Σ19 (532)[-111] symmetric tilt grain boundary in CsCl-type RhAl
functional: PBEsol
remark: not checked against measurements
grain boundary energy: 1.296 J/m^2

CH3CH2I/Ru(0001)
functional: rev-vdW-DF2
minimum adsorbate–surface I–Ru distance: 2.69 Å
d(C–H) in the adsorbate: 1.10 Å
intra-adsorbate C–C bond length: 1.50 Å
d(C–I) in the adsorbate: 2.28 Å

V_O in amorphous In-Zn-O (In:Zn = 5:1 at. ratio), Fermi level at the conduction band edge, relative to ½O2
functional: HSE06
remark: a learned potential made the glass; not checked against measurements
σ over samples of min E_f + E_m (long-range), charge +2: 0.28 eV

GeH4 adsorbed on the hydroxylated bixbyite Y2O3 (111) surface (3.1 bridging OH nm⁻²), 0.52 intact molecules per nm²
functional: r2SCAN+rVV10
net charge of the adsorbed species by Bader partitioning: -0.01 e
change in vacuum level on adsorption: -0.10 eV

amorphous InGaZnO4 of low density (4.75 g/cm³), O atom (bonded to 2 In and 2 Zn; 2.56 Å from the defect) at an O vacancy holding two H (charge 0; as two H on metals; the missing O was bonded to 2 In and 1 Ga; nearest metals Ga at 1.7 Å, In at 2.0 Å, In at 2.4 Å, Ga at 3.3 Å and Zn at 3.8 Å)
functional: HSE06 on r2SCAN geometries
remark: such values missed their lab check; a learned potential made the glass
¹⁷O quadrupole coupling constant (C_Q): 4.00 MHz

cuprite (cuprous oxide), substitutional In impurity at the Cu site (InCu), chemical potentials referenced to the elemental phases
functional: rev-vdW-DF2 with HSE06 band edges
remark: not converged with the cell's size; not checked against measurements
formation energy (E_F = E_g/2): 0.32 eV
favored charge state for the Fermi level at the gap center: 0.00 e

gaseous La(vinyl)Cl2⁻, doublet, anion of: dichloro(vinyl)lanthanum
functional: ωB97X-D3(BJ)
centre-to-ligand La–C distance: 2.482 Å
centre-to-ligand La–Cl distance: 2.686 Å
C-La-Cl bond angle (min.): 110 deg
widest C–La–Cl angle: 114 deg
∠Cl–La–Cl: 115 deg

Mo(110)/bcc-Ta(110) (coincidence interface, interfacial solute: C), 1 solute per 0.63 nm², 9:8 surface unit cell match, twist angle 19.5°, Ta strain 1.1% and 1.1%
functional: r2SCAN
remark: this method missed its lab check; an idealized interface, with no sites tried inside the Ta; an atom of the conductor has entered the other material
free-surface minus interface segregation energy per solute atom (Rice-Wang, negative = embrittling), with the solute on the Mo fracture surface: -0.36 eV
solute-induced change in work of separation, with the solute on the Mo side after fracture: -0.09 J/m^2

Ta2B (I4/mcm), r2SCAN structure
functional: HSE06
remark: the lattice has imaginary phonons at 295 K in one or more functionals
resistivity–mean free path product for transport along a, constant-λ approximation: 19.4 ×10⁻¹⁶ Ω m²
ρλ along the c axis at constant λ: 7.21 ×10⁻¹⁶ Ω m²
ρλ (constant λ, from direction-averaged σ): 12.4 ×10⁻¹⁶ Ω m²

short-circuited metal-ferroelectric-metal capacitor of P4mm BaTiO3(001) with RuO2-terminated SrRuO3(001) as the metal, 17 cation planes thick, ending in BaO, cubic perovskite SrRuO3 strained to fit the film, abrupt single-domain model, with Sr in place of all the outermost cations at its top interface, polarized away from the top interface, planes counted from the interface that the polarization points away from
functional: r2SCAN+rVV10
remark: not checked against measurements
mean net Bader charge on the cations of cation layer 13: 1.56 e
mean net Bader charge on the cations of cation layer 14: 2.30 e
mean net Bader charge on the cations of cation layer 15: 1.56 e
mean net Bader charge on the cations of cation layer 16: 2.29 e
mean net Bader charge on the cations of cation layer 17: 1.57 e

first intermediate in the aqueous cleavage of the Al-O bond of Al(OH)2(H2O)-OSi(OH)3 (a cluster model of a silicate of Al) by two HF, 3 further explicit waters, etchant at 1 mol/L, its parts already together, a path on which the metal first binds the new group; at this point: with the bond whole and a new group other than water on the metal
functional: ωB97M-V/SMD//B3LYP-D4
Al-O Wiberg bond order (bond to the leaving group): 0.56
intrinsic atomic orbital partial charge on the central aluminum atom: 1.57 e
q_IAO(leaving O): -1.07 e
Al–F Wiberg index for the newly created bond: 0.54

gas-phase reaction Pb(NEtMe)2 → PbH(NEtMe) + MeN=CHMe
functional: transition-state theory on PBE0-D3(BJ)
remark: not checked against measurements
lg(k∞/s⁻¹) at T = 200 °C: 1.0
lg(k∞/s⁻¹) at T = 300 °C: 3.2
lg(k∞/s⁻¹) at T = 400 °C: 4.8